Calculated properties

Ba5Bi2AsO (Cmc2_1) was studied in r²SCAN+rVV10, where its computed band gap equals 0.00 eV.